Mo2Se8TiW in Pmm2, neutral vacancy on the Mo sublattice (V(Mo)) (site 2 of 2), 24-atom cell; OFR2; density of states within about 0.4 eV of the Fermi level 0.485 states/eV per atom
AgCu$_{2}$ in Cm; HSE06 hybrid DFT; density of states within about 0.4 eV of the Fermi level 0.235 states/eV per atom
ScAl$_{2}$Si in I$\bar{4}$m2, Pb at the Si position ($\mathrm{Pb_{Si}}$), 20% Pb substitution; r2SCAN meta-GGA; density of states within about 0.4 eV of the Fermi level 0.348 states/eV per atom
MgYPt$_{2}$ in Fm$\bar{3}$m, neutral antisite Y on the Pt sublattice ($\mathrm{Y_{Pt}}$), 32 atoms per supercell; BEEF-vdW; density of states within about 0.4 eV of the Fermi level 0.483 states/eV per atom
L21 Co$_{2}$FeAl, vanadium at the Al position, 25% V substitution; GGA-PBEsol; density of states within about 0.4 eV of the Fermi level 0.856 states/eV per atom; spin polarisation near the Fermi level -34.96 %; net spin moment of the cell 20.22 μB; largest spin moment on one atom 2.816 μB
HfPd$_{2}$Si$_{2}$ in I4/mmm, neutral antisite Si on the Pd sublattice ($\mathrm{Si_{Pd}}$), 25 atoms per supercell; r2SCAN meta-GGA; density of states within about 0.4 eV of the Fermi level 0.331 states/eV per atom
Mg$_{2}$Ga in P31c, Ge at the Ga position ($\mathrm{Ge_{Ga}}$) (9-fold site), 1/18 substitution; HSE06 hybrid DFT (remark: doubtful: the cells may differ in a second way, such as a distortion that only some of them made, so their differences needn't come from the stated change); density of states within about 0.4 eV of the Fermi level 0.259 states/eV per atom
Ba$_{2}$PdZn$_{4}$Ge$_{3}$ in C222; r2SCAN meta-GGA; density of states within about 0.4 eV of the Fermi level 0.256 states/eV per atom
TiV3B4 in Cm; r2SCAN meta-GGA; density of states within about 0.4 eV of the Fermi level 0.334 states/eV per atom; energy of mixing from VB and TiB in the Cmcm structure 5.605 meV/atom
CsCl-type RuSi; LAK; density of states within about 0.4 eV of the Fermi level 0.127 states/eV per atom
Ca$_{2}$InGaP$_{2}$ in P4mm; MGGAC; density of states within about 0.4 eV of the Fermi level 0.231 states/eV per atom
LaPd3Ge in Imma; r2SCAN meta-GGA; density of states within about 0.4 eV of the Fermi level 0.482 states/eV per atom; shear modulus (Hill average) 28.29 GPa; Young's modulus (Hill average) 77.58 GPa; Poisson's ratio (Hill average) 0.371; longitudinal speed of sound in a polycrystal 3.964 km/s; transverse speed of sound in a polycrystal 1.795 km/s
Nb$_{6}$IrSn in Pm$\bar{3}$, Zn at the Sn position ($\mathrm{Zn_{Sn}}$), 1/4 substitution; HSE06 hybrid DFT; density of states within about 0.4 eV of the Fermi level 0.721 states/eV per atom
Ta$_{4}$V$_{2}$Si$_{5}$ in C2/c, Ge at the Si position ($\mathrm{Ge_{Si}}$) (next to 3 Si, 5 Ta and 2 V), 1/20 substitution; r²SCAN+SOC; density of states within about 0.4 eV of the Fermi level 0.506 states/eV per atom
BaPt2As2 in I4/mmm, P substituting for As, 1 in 10; r2SCAN meta-GGA; density of states within about 0.4 eV of the Fermi level 0.430 states/eV per atom
Ti5NbCN5 in P3m1, neutral C vacancy, 48-atom cell; HSE06 hybrid DFT; density of states within about 0.4 eV of the Fermi level 0.306 states/eV per atom